Computed values

formula  case  functional  remark  result
amorphous InGaZnO$_{4}$ generated with a cooling rate of 3 K/ps  Ga atom (neighbours O at 1.75, 1.77 and 1.78 Å; nearest metal Ga at 3.07 Å; 2.72 Å from the defect) at an O vacancy (charge +2; the missing O was bonded to 1 Ga and 2 Zn; nearest metals Zn at 2.2 Å, Ga at 2.7 Å, Zn at 2.8 Å, Zn at 3.0 Å and Ga at 3.5 Å)  HSE06 on r2SCAN geometries  such values missed their lab check; a learned potential made the glass; includes a lasting rearrangement of the glass  NQCC C_Q for Ga-71 64.8 MHz; EFG asymmetry parameter η 0.18
amorphous In-Ga oxide (In:Ga = 2:1)  Ga atom (bonded to 4 O; to 5 O without the defect; 3.93 Å from the defect) at an O vacancy holding two H (charge +2; as one H on metal and a hydroxyl; the missing O was bonded to 2 In and 2 Ga; nearest metals Ga at 1.8 Å, Ga at 1.9 Å, In at 2.7 Å, In at 3.2 Å and Ga at 3.5 Å)  HSE06 on r2SCAN geometries  such values missed their lab check; a learned potential made the glass; includes a lasting rearrangement of the glass  NQCC C_Q for Ga-71 24.2 MHz
amorphous oxide of In and Ga in the atomic ratio 1:5  Ga atom (bonded to 4 O; 2.99 Å from the defect) at an O vacancy with two H 3.9 and 4.1 Å away (charge 0; as two H on metals; the missing O was bonded to 3 Ga; the metals nearest to the vacant site are Ga at 2.1 Å, Ga at 2.1 Å, Ga at 2.8 Å, Ga at 2.9 Å and Ga at 2.9 Å)  LAK on r2SCAN geometries  such values missed their lab check; a learned potential made the glass; includes a lasting rearrangement of the glass  NQCC C_Q for Ga-71 21.5 MHz
amorphous In-Ga oxide (In:Ga = 1:2)  Ga atom (bonded to 4 O; 1.53 Å from the defect) at an O vacancy (charge 0; the missing O was bonded to 3 Ga; nearest metals Ga at 1.5 Å, Ga at 1.6 Å, Ga at 2.6 Å, In at 3.1 Å and Ga at 3.4 Å)  r2SCAN  such values missed their lab check; a learned potential made the glass  NQCC C_Q for Ga-71 -9.1 MHz; EFG asymmetry parameter η 0.27
a-In–Ga–Zn–O with cation ratio In:Ga:Zn = 1:4:1  Ga atom (bonded to 6 O at 1.92 to 2.26 Å), defect-free, quenched sample 8  r2SCAN  such values missed their lab check; a learned potential made the glass  NQCC C_Q for Ga-71 20.6 MHz; EFG asymmetry parameter η 0.41
a-In–Ga–Zn–O with cation ratio In:Ga:Zn = 3:2:1  Ga atom (neighbours O at 1.80, 1.83, 1.84 and 1.99 Å; nearest metal In at 2.89 Å; 2.34 Å from the defect) at an O vacancy (charge +2; the missing O was bonded to 2 In and 1 Ga; nearest metals Ga at 2.3 Å, In at 2.5 Å, In at 2.6 Å, Zn at 2.9 Å and In at 3.1 Å)  r2SCAN  such values missed their lab check; a learned potential made the glass  NQCC C_Q for Ga-71 29.6 MHz; EFG asymmetry parameter η 0.36
amorphous oxide of Ga and Zn in the atomic ratio 2:1  Ga atom (bonded to 4 O at 1.80 to 1.95 Å), defect-free, quenched sample 7  r2SCAN  such values missed their lab check; a learned potential made the glass  NQCC C_Q for Ga-71 20.7 MHz; EFG asymmetry parameter η 0.57
a-In–Ga–Zn–O with cation ratio In:Ga:Zn = 2:1:2  Ga atom (bonded to 4 O; 3.90 Å from the defect) at interstitial H (charge +1; as a hydroxyl; nearest metals In at 2.6 Å, Zn at 2.7 Å, In at 2.7 Å, Ga at 2.7 Å and In at 3.0 Å)  HSE06 on r2SCAN geometries  such values missed their lab check; a learned potential made the glass  NQCC C_Q for Ga-71 15.0 MHz
amorphous oxide of Ga and Zn in the atomic ratio 1:1  Ga atom (with a share of the trapped electrons; neighbours O at 1.87, 1.88 and 1.95 Å; nearest metal Zn at 2.39 Å; 1.68 Å from the defect) at an O vacancy (charge 0; the missing O was bonded to 2 Ga and 1 Zn; nearest metals Ga at 1.7 Å, Zn at 1.9 Å, Ga at 2.9 Å, Ga at 3.0 Å and Ga at 3.6 Å)  LAK on r2SCAN geometries  such values missed their lab check; a learned potential made the glass; includes a lasting rearrangement of the glass  NQCC C_Q for Ga-71 21.6 MHz; EFG asymmetry parameter η 0.87
amorphous In-Ga oxide (In:Ga = 1:1)  Ga atom (bonded to 4 O; 3.56 Å from the defect) at an O vacancy with one H 3.2 Å away (charge -1; as H on metal; the missing O was bonded to 3 In and 1 Ga; the metals nearest to the vacant site are Ga at 1.7 Å, In at 1.8 Å, In at 2.5 Å, Ga at 3.6 Å and Ga at 3.7 Å)  LAK on r2SCAN geometries  such values missed their lab check; a learned potential made the glass; metals trap two of the electrons, and in HSE06 such forms are almost never as stable as charge +1  NQCC C_Q for Ga-71 10.5 MHz
amorphous In-Ga-Zn oxide (In:Ga:Zn = 2:3:1)  Ga atom (bonded to 5 O; 3.92 Å from the defect) at interstitial H (charge +1; as a hydroxyl; nearest metals Ga at 2.4 Å, Ga at 2.5 Å, Ga at 2.6 Å, In at 2.8 Å and Zn at 2.8 Å)  HSE06 on r2SCAN geometries  such values missed their lab check; a learned potential made the glass  NQCC C_Q for Ga-71 -23.9 MHz
a-In–Ga–Zn–O with cation ratio In:Ga:Zn = 3:1:1  Ga atom (bonded to 6 O; to 5 O without the defect; 2.45 Å from the defect) at interstitial H (charge +1; as a hydroxyl; nearest metals Ga at 2.4 Å, In at 2.6 Å, In at 2.7 Å, Zn at 2.8 Å and In at 3.0 Å)  LAK on r2SCAN geometries  such values missed their lab check; a learned potential made the glass  NQCC C_Q for Ga-71 -19.5 MHz